DFT results

WC run on TaPt [Pm-3m] finished: ΔHf = -0.29 eV per atom
GGA-PBEsol run on V2IrNi2Si4 [#156], -1% uniaxial strain along [0001] finished: total magnetic moment per atom = 0.17 Bohr magnetons per atom
PET-OMat-S (machine-learned potential) run on W2Mo2Ni [#1], +0.75% biaxial strain in the (001) plane finished: V/N = 15.2 A^3/atom
HSE run on MgHg2Pb2Se5 [#119] finished: computed direct band gap = 1.402 eV
WC+SOC run on PuGe2 [#191] (remark: not the ground state) finished: total magnetic moment per atom = 1.69 Bohr magnetons per atom
r²SCAN run on TiMo3V2N6 [#156] finished: density of electronic states g(E) within roughly 0.4 eV on either side of the Fermi level = 0.461 states/eV per atom
r²SCAN run on Cr6FeCoB4 [#38], +1.6% biaxial strain in the (001) plane, other dimensions held finished: mean distance to the closest neighbouring atom = 2.154 Å, minimum first-shell distance around B = 2.088 Å, distance from boron to the furthest atom in its first coordination sphere = 2.209 Å
r²SCAN run on La3RuSi [#221] finished: V/N = 30.9 A^3/atom
DFT-LDA run on PdV2Se6 [#12] (remark: doubtful: it includes the strain energy of another functional's geometry) finished: ΔHf = -0.56 eV per atom
WC run on Rb2TaBr6 [Fm-3m] (remark: without LO-TO splitting) finished: highest optical phonon frequency at Γ = 215 cm^-1
HSE run on Ca2Rh3Pt [R-3m], at 2.5 GPa finished: computed energy gap = 0.00 eV
GGA-PBEsol run on Ba2PdNiSb2 [P-6m2], +1.2% biaxial strain in the (0001) plane finished: total magnetic moment per atom = 0.06 Bohr magnetons per atom
MACE-MPA-0 (machine-learned potential) run on TiSn2S3Se3 [#146] (remark: doubtful: it includes the strain energy of another functional's geometry) finished: ΔHf = -0.58 eV per atom
PET-OMAD-S (machine-learned potential) run on HfNbCSi [#164] (remark: without LO-TO splitting) finished: highest optical phonon frequency at Γ = 604 cm^-1
r2SCAN-L run on β-HgS [F-43m] finished: ΔHf = -0.16 eV per atom; vs experimental value: formation enthalpy = -53.6 kJ/mol (black, cubic)
r²SCAN run on NaAg2VS3Se [#8] finished: computed energy gap = 0.83 eV